Simulation summary

At the optB86b-vdW level, Ru3IrCo3 [P3m1, no. 156] shows a density of electronic states g(E) within roughly 0.4 eV on either side of the Fermi level of 1.121 states/eV per atom, a spin polarization around the Fermi energy of -11.85 % and a largest on-site spin moment of 1.680 μB. At the LDA level, Hg substituting for Ga (5-fold site) in SrAu2Ga2 [Cmme] (1 in 12) shows a density of electronic states g(E) within roughly 0.4 eV on either side of the Fermi level of 0.434 states/eV per atom. According to PBEsol, a neutral Ir-on-Ta antisite in Ta2Ir2Au [P4/mbm] (30-atom cell) has a density of electronic states g(E) within roughly 0.4 eV on either side of the Fermi level of 0.570 states/eV per atom. According to BEEF-vdW, a neutral Au vacancy (site 2 of 3) in Au5In [P2/m] (36-atom cell) has a density of electronic states g(E) within roughly 0.4 eV on either side of the Fermi level of 0.304 states/eV per atom.